Calculated properties

DD-PBE0 on HSE06 geometries gives an In-vacancy complex (In$_{\mathrm{Si}}$–Vac$_{\mathrm{Si}}$) in c-silicon (charge -2, spin 1/2, about C2h symmetry, nucleus: Si with 3 Si at 2.34 to 2.38 Å and 1 In at 2.81 Å, 3.76 Å from the atom with the most spin, mean of 2 alike) a net spin within the atom's Voronoi cell of -0.004 electrons.